Calculated properties

When Cu2CdIn2Se5 [Cm] is calculated with r2SCAN+SOC (remark: The undoped crystal's own electrons and holes change the coefficient by 10 μV/K or more up to 10¹⁹ per cm³ at 300 K, up to 10²⁰ at 600 K and up to 10²⁰ at 900 K, and the second set's often at heavier doping and lower temperature too. Those values, of which some even have their sign reversed, hang on the gap, and on giving electrons and holes the same relaxation time. r2SCAN can close a real gap. HSE06 gives these bands a gap of 0.58 eV), the undoped electrical conductivity over relaxation time at 300 K is 0.88 ×10¹⁸ per Ω m s, the undoped electrical conductivity over relaxation time at 600 K is 2.0 ×10¹⁸ per Ω m s and the undoped electrical conductivity over relaxation time at 900 K is 3.5 ×10¹⁸ per Ω m s.
When RbSn2(PO4)3 [R-3] is calculated with hybrid DFT (HSE06), the electronic part of the relative permittivity (ε_el) is 2.70, the real part of the refractive index is 1.64, the n_max − n_min is 0.027, the optical reflectivity at photon energies below E_g is 0.059 and the electronic part of the polarisability (α_el) is 20.9 Å³ per formula unit.
We ran DFT (r2SCAN) on CuNaK2F6 [Fm-3m] and found that its dω/dP of the highest-frequency phonon is 10.5 cm-1/GPa, its Grueneisen coefficient of the highest-lying vibrational mode is 1.04, its γ_min for phonon modes with ω ≥ 50 cm-1 is 0.51 and its bulk modulus is 52 GPa.
We ran r2SCAN+SOC on Nb3Ru5B2 [P4/mbm] (remark: The undoped crystal's own electrons and holes change the coefficient by 10 μV/K or more up to 10²¹ per cm³ at 300 K, up to 10²¹ at 600 K and up to 10²¹ at 900 K, and the second set's often at heavier doping and lower temperature too. Those values hang on the overlap, and on giving electrons and holes the same relaxation time. r2SCAN can close a real gap) and found that its relaxation-time-normalized electrical conductivity of the undoped crystal parallel to the a axis at 300 K is 31 ×10¹⁸ per Ω m s, its relaxation-time-normalized electrical conductivity of the undoped crystal parallel to the a axis at 600 K is 30 ×10¹⁸ per Ω m s, its relaxation-time-normalized electrical conductivity of the undoped crystal parallel to the a axis at 900 K is 30 ×10¹⁸ per Ω m s, its undoped conductivity σ along lattice vector c divided by scattering time τ at 300 K is 390 ×10¹⁸ per Ω m s, its undoped conductivity σ along lattice vector c divided by scattering time τ at 600 K is 390 ×10¹⁸ per Ω m s and its undoped conductivity σ along lattice vector c divided by scattering time τ at 900 K is 390 ×10¹⁸ per Ω m s.